When Sr4AsP2 (space group #122) is calculated with r²SCAN+rVV10, the real part of the dielectric constant at a wavelength of 633 nm is 5.1 and the dielectric loss factor ε″ at 633 nm wavelength is 0.24.
When TbNiIn2 (space group Cmcm) is calculated with r2SCAN, the real part of the dielectric constant at a wavelength of 633 nm is -0.29 and the dielectric loss factor ε″ at 633 nm wavelength is 19.